Simulation summary

When Os substituting for Si in 4H-silicon carbide (4H polytype, charge -1, spin 1/2, on the hexagonal site of Si, about Cs symmetry, nucleus: Si with 4 C at 1.87 to 1.90 Å, 3.09 Å from the atom with the most spin) is calculated with HSE (remark: the isotropic part lacks core polarization), the eigenvalue of A(²⁹Si) closest to zero is -22.6 MHz, the ²⁹Si principal hyperfine coupling constant (intermediate in magnitude) is -23.1 MHz and the largest-magnitude principal value of the ²⁹Si hyperfine tensor is -27.1 MHz.